Simulation summary

Within r2SCAN on r2SCAN+rVV10 geometries, a surface O atom (bonded to Si, and to Si of the adsorbate; level with the adsorbate-free surface's top heavy atom) beside the adsorbed product of the step O-H* + SiH2I2 → O-SiH2I* + HI on (101) face of alpha-cristobalite SiO2 carrying 4.9 hydroxyls per square nanometre as single silanols (coverage 0.61 per nm²) (remark: the product may have lower forms) is found to have an atoms-in-molecules (AIM) charge on O in the ground state of -1.63 e and a final-state partial charge on O from Bader analysis, including the charge of the core hole of -0.91 e.

An O atom (in CH3O; bonded to C, and to Ga of the surface; accepting an H bond from O) of reacted MeOH (split into CH3O (on Ga) and H (on O)) on amorphous InGaZnO4 with 6.9 OH per nm² (coverage 0.86 per nm²) was studied in r2SCAN on r2SCAN+rVV10 geometries (remark: one small patch, and a learned potential made the glass; the surface is metastable, as it has a lower form; other products may be lower), where its atoms-in-molecules (AIM) charge on O in the ground state equals -1.22 e, its final-state partial charge on O from Bader analysis, including the charge of the core hole equals -0.70 e and its Bader electrons gained by the adsorbate upon core-hole creation (overestimates the charge transfer) equals 0.25.

Within r2SCAN, interstitial H next to interstitial O in HfZrO4 (Pc) (polar orthorhombic phase, Hf and Zr in alternate (001) planes, charge +1, on the O site with 2 Zr at 2.04 to 2.16 Å and 1 Hf at 2.13 Å, atom: O with 1 H at 0.97 Å, 2 Hf at 2.16 to 2.23 Å, 1 Zr at 2.39 Å and 1 O at 2.43 Å, 1.0 Å from the defect) is found to have a QTAIM atomic charge of O in the ground state of -1.33 e and a Bader charge difference Δq of O (defective minus pristine crystal) of -0.01 e.

Within r2SCAN, Be on Hf's site in monoclinic HfO2 (P21/c) (charge -2, atom: O with 1 Be at 1.53 Å and 2 Hf at 2.05 to 2.11 Å, 1.5 Å from the defect) is found to have a QTAIM atomic charge of O in the ground state of -1.44 e and a Bader charge difference Δq of O (defective minus pristine crystal) of -0.15 e.